DFT results

Task: estimate the DFT (PBEsol) result for MoRu2VN4 (P3m1).
Answer: D(E) averaged from about 0.2 eV below to about 0.2 eV above EF 0.768 states/eV per atom

Task: estimate the DFT (PBEsol) result for Sr3AsClBr2 (P4/mmm).
Answer: bulk modulus 33 GPa

Task: estimate the HSE06 hybrid DFT result for Cd2CaSSe2 (Imm2).
Answer: computed min. direct gap 2.279 eV, G_VRH 11.11 GPa, Young's modulus (Voigt–Reuss–Hill average) 30.88 GPa, Hill-averaged Poisson ratio 0.390, longitudinal wave speed cL in a polycrystal 3.808 km s⁻¹ and polycrystalline shear wave velocity 1.620 km s⁻¹

Q: What does DFT (PBEsol) give for Co4Ti3 (I4/mmm) (remark: doubtful: two programs disagree under PBEsol)?
A: The magnetization M is 0.68 μB/atom.

Task: estimate the r2SCAN meta-GGA result for ZnCoSr3O6 (R-3c) (magnetic moments reversed on every other (0001) plane).
Answer: magnetization M 0.00 μB/atom

Task: estimate the SCAN result for SnLa2SrO6 (R-3).
Answer: CBM effective mass 0.51 m_e

Task: estimate the MEAM (force field) result for CoV3 (Pm-3n) (+1% axial strain in the [110] direction).
Answer: V/N 13.0 A^3/atom

Task: estimate the DFT (PBEsol) result for Al2RuIr2MnZr2 (P-4m2).
Answer: D(E) averaged from about 0.2 eV below to about 0.2 eV above EF 0.611 states/eV per atom, spin polarisation near the Fermi level -81.20 % and largest on-site spin moment 0.946 μ_B

Task: estimate the optB88-vdW result for YPt2Si (P63/mmc) (remark: doubtful: it includes the strain energy of another functional's geometry).
Answer: ΔEf -1.05 eV atom⁻¹

Task: estimate the r2SCAN meta-GGA result for NiAl2B2 (P4/mbm).
Answer: ΔEf -0.19 eV atom⁻¹

Q: What does SCAN+rVV10 give for Ni2WSi3 (Pmc21) (+1.5% (100) biaxial strain)?
A: The computed energy gap is 0.00 eV.

Task: estimate the DD-RSH-CAM result for ordered Rb2Te0.5S0.5Se2 (Cm) (+2.4% (100) biaxial strain).
Answer: computed energy gap 2.34 eV